{"compound": "ordered CdSe0.125Te0.875", "space_group": "P3m1, no. 156", "system": "Bi(Te) (site 1 of 7), 1 out of 21", "method": "DFT (LDA)", "remark": "doubtful: it includes the strain energy of another functional's geometry", "substitution energy [eV]": 1.78}
{"compound": "TaCoNi", "space_group": "I4mm", "system": "(100) surface, 4.7 Å film", "method": "PBEsol+SOC", "density of states within about 0.2 eV of the Fermi level [states/eV per atom]": 1.085, "largest spin moment on one atom [μB]": 1.089, "largest orbital moment on one atom, in size [μB]": 0.102}
{"compound": "Fe2CuCo2Pt4", "space_group": "C2/m, no. 12", "method": "DFT-PBEsol", "calculated band gap [eV]": 0.00}
{"compound": "TiCu2", "space_group": "Cmcm", "system": "(010) surface, 4.5 Å film", "method": "DFT-r2SCAN", "work function [eV]": 4.59}
{"compound": "ScAu2Al", "space_group": "Fm-3m", "system": "(110) surface, 6.9 Å film", "method": "DFT-r2SCAN", "mean distance to the nearest neighbour [Å]": 2.786, "distance between the film's outermost nuclei [Å]": 4.815, "shortest distance between two atoms [Å]": 2.755}
{"compound": "Pb2Cd2SnSe5 (11-20)", "space_group": "R-3m, no. 166", "system": "slab thickness = 8.4 Å", "method": "DFT-r2SCAN", "mean distance to the nearest neighbour [Å]": 2.721, "distance between the film's outermost nuclei [Å]": 7.000, "shortest distance between two atoms [Å]": 2.633}
{"compound": "Ga2AlAs3 (10-10)", "space_group": "P31m, no. 157", "system": "slab thickness = 12.0 Å", "method": "DFT (LDA)", "electron affinity [eV]": 4.22}
{"compound": "Ag3Al", "space_group": "C2/m", "system": "Ga substituting for Al, 1 in 8", "method": "DFT-HSE06", "remark": "doubtful: it includes the strain energy of another functional's geometry", "substitution energy [eV]": 0.16}
{"compound": "BaMgAuGa2 (010)", "space_group": "Imm2, no. 44", "system": "slab thickness = 11.4 Å", "method": "DFT (LDA)", "remark": "doubtful: it includes the strain energy of another functional's geometry", "surface energy [J/m²]": 0.91}
{"compound": "CsAcTe2", "space_group": "R-3m, no. 166", "system": "Sb(Te), 12.5% Sb doping", "method": "DFT-PBEsol", "calculated widest gap near the Fermi level [eV]": 1.196, "calculated gap between filled and empty levels [eV]": 0.000}
{"compound": "ordered Hf0.25Zr0.75MnRhGe", "space_group": "P-43m, no. 215", "method": "DFT-PBEsol", "volume [Å³ per atom]": 14.3}
{"compound": "LaPtGe2", "space_group": "Cmcm", "system": "(001) surface, 11.0 Å film", "method": "DFT-HSE06", "density of states within about 0.2 eV of the Fermi level [states/eV per atom]": 0.412}